Simulation summary

- Co-for-Zr substitution in a freestanding 1T-phase ZrS2 monolayer: rev-vdW-DF2 thermodynamically stable charge state with the Fermi level at mid-gap -1 e
- tetragonal polymorph of Hf0.5Zr0.5O2 (P42/nmc) with tin replacing 6.25% of the host cations, epitaxial constraint: polar phase (111), biaxial strain -2%, orientation of lowest energy for this phase, 1 SQS, Hf15Zr15Sn2O64: r²SCAN+rVV10 (remark: the tetragonal cell is distorted, and is tetragonal only on average) mean atomic charge of Sn from Bader analysis 2.58 e, mean atomic charge of Hf from Bader analysis 2.73 e, mean atomic charge of Zr from Bader analysis 2.69 e, mean atomic charge of O from Bader analysis -1.35 e
- gas-phase dissociative electron attachment e⁻ + SbMe2(NiPr2) → SbMe(NiPr2) + CH3⁻: B2GP-PLYP-D3(BJ)//ωB97X-D3(BJ) (remark: not checked against measurements) thermochemical threshold E_th(0 K) 2.44 eV
- adsorbate-free β-Ga2O3(010), N atom (in C4H12NSi; bonded to 2 C and Si, and to Ga of the surface) of reacted SiMe2(NMe2)2 (split into C4H12NSi (on Ga and O) and C2H6N (on Ga)), adsorbed at a surface density of 0.73 × 10¹⁴ per cm²: r²SCAN+rVV10 (remark: the surface is metastable, as it has a lower form; other products may be lower) bond length d(N-C) 1.49 angstrom, bond length d(N-Si) 1.84 angstrom, bond length between adsorbate N and surface Ga 2.14 angstrom, height z (z = 0 at the top heavy atom of the adsorbate-free surface) 1.7 angstrom
- free-standing (010) slab of polar orthorhombic (Pca21) Hf0.5Zr0.5O2 with 6 cation layers, c is the polar axis, cation planes alternate between Hf and Zr, 1×2 surface unit cell, nothing adsorbed: HSE06 on r²SCAN+rVV10 geometries (remark: this method missed its lab check; it may have no barrier to the lower form; only metastable; the k-mesh can miss a band edge) ionization energy from the bulk VBM at the surface with the higher vacuum level 9.29 eV, E_vac − E_VBM(bulk) on the side with the lower vacuum level 8.44 eV
- Ge(100)-(2×1):Cl with one Cl per dimer Ge atom, one impact of a neutral 50 eV Ar atom, polar angle 0°, aim offset 0.1 Å from the middle of the largest open gap between the top atoms, incoming line 0.09 Å from Ge (2.6 Å below top) and 1.91 Å from Ge (4.0 Å below top), 0 K substrate, at the moment the projectile feels the largest force: r²SCAN molecular dynamics (remark: one trajectory, not a mean) total force on the impinging particle 109.2 eV/Å, nearest-neighbour projectile–Ge separation d_NN 1.34 angstrom, projectile kinetic energy E_k 3.95 eV
- cleavage of H2O* into OH* and H* on the Al/Cu-terminated (101) surface of θ-phase CuAl2: rev-vdW-DF2 d(O–H) at the transition state for the bond being cleaved 1.39 angstrom, ν_imag of the transition state (magnitude, slab frozen) 1198 cm^-1, net charge on the adsorbate at the saddle point (Bader partitioning) -0.62 e, E_ZPE(TS) − E_ZPE(IS) -0.20 eV
- hydroxylated bixbyite In2O3(111) (3.4 bridging OH nm⁻²), reaction O-ZnMe* + H2O → O-Zn(OH)* + CH4 (co-reactant's ligand exchange; following O-H* + ZnMe2 → O-ZnMe* + CH4; the grafted Zn is bonded to one O and one OH of the surface), A = 1.78 nm² per surface cell: r²SCAN+rVV10 Zn–O distance for the bond formed in the reaction, in the product 1.89 angstrom
- wurtzite Al0.67Sc0.33N with Ca on 8.33% of the cation sites and Ti on 8.33% of the cation sites, stress-free, one quasi-random Al24Sc16Ti4Ca4N48 cell: DFT-LDA (remark: the same calculation in HSE06 missed its lab check) calculated band-gap energy (counting any defect levels) 1.70 eV
- θ-aluminum oxide, nitrogen–fluorine defect pair (N_O–F_O), charge -1, spin 1/2, on the O site with 3 Al at a mean 1.83 Å and the O site with 4 Al at a mean 1.93 Å, about C1 symmetry, nucleus: O with 4 Al at 1.80 to 1.98 Å, 1.8 Å from the atom with the most spin: r²SCAN on HSE06 geometries (remark: this charge is never the stable one) ¹⁷O NQCC -0.36 MHz, spin density integrated over the atom's Voronoi cell 0.043 electrons
- PtSSe (S-Pt-Se upward) on ZrS2, AbC AcB stacked heterobilayer, bottom-up stacking notation, uppercase anions, strained into a commensurate 1×1 cell: rev-vdW-DF2 (remark: not checked against measurements; sensitive to the choice of valence shells) vertical distance between the nearest atomic planes of adjacent layers 2.907 angstrom
- amorphous indium gallium zinc oxide with an atomic ratio of In:Ga:Zn = 1:2:1, O atom (of a hydroxyl; neighbours Ga at 1.90 Å (which has 4 O), Ga at 1.95 Å (5 O); H at 0.967 Å; 0.97 Å from the defect) at interstitial H (charge +1; as a hydroxyl; nearest metals Ga at 2.4 Å, Ga at 2.5 Å, Zn at 2.9 Å, In at 3.1 Å and Ga at 3.2 Å): r2SCAN meta-GGA (remark: such values missed their lab check; a learned potential made the glass; the sign means little, as η is near 1) ¹⁷O quadrupole coupling constant (C_Q) 7.31 MHz, electric field gradient asymmetry parameter 0.93
- MoBr4(ads) → MoBr3(ads) + Br(ads) on Mo(110) at a C2H5 precoverage of 3.6 nm⁻², in-plane cell area 1.12 nm²: harmonic transition-state theory on optB88-vdW//rev-vdW-DF2 (remark: the same calculation in rev-vdW-DF2 missed its lab check on clean surfaces' barriers; the saddle has no imaginary mode on a rigid slab; an earlier saddle may be higher; may be too fast, as any rise to the separated fragments isn't counted; further bonds break past the saddle) decadic logarithm of the reactive sticking coefficient at 300 °C in the absence of blocking by the layer 0.0
- amorphous indium gallium zinc oxide with an atomic ratio of In:Ga:Zn = 4:1:1, O atom (bonded to 4 In; to 5 In without the defect; 2.81 Å from the defect) at an O vacancy (charge +2; the missing O was bonded to 3 In and 2 Zn; nearest metals In at 2.3 Å, Zn at 2.5 Å, In at 2.5 Å, Zn at 2.5 Å and In at 2.6 Å): HSE06 on r²SCAN geometries (remark: such values missed their lab check; a learned potential made the glass; includes a lasting rearrangement of the glass) ¹⁷O quadrupole coupling constant (C_Q) 1.81 MHz
- Pd_Si in CsCl-type RuSi(110) (Ru/Si termination, site depth 2.1 Å): BEEF-vdW on rescaled rev-vdW-DF2 geometries (remark: the same calculation in rev-vdW-DF2 missed its lab check on pure metals) energy to replace one silicon atom with palladium using the elemental solids as reservoirs 2.22 eV, impurity segregation energy, E(this site) − E(same site type 4.2 Å deep) -0.08 eV
- amorphous Si3N4 surface with 4.3 F/nm² and 4.3 NH/nm², etch step (*N)2(*NH)SiF + CHF3(g) → (*N)2SiF2 + *NH(CHF2) (CHF3 breaking the Si-N back bond (to *NH)), attack on the 1.69 Å bond of the Si with pre-reaction bonds to F (1.59 Å) and N (1.69, 1.80, 1.84 Å), in a cell of 1.16 nm²: r²SCAN+rVV10 (remark: one patch of a glass that a learned potential made; one site of one small amorphous model; the surface is metastable, as it has a lower form) ZPE(adsorbed reactant state) − ZPE(separated reactants) 0.03 eV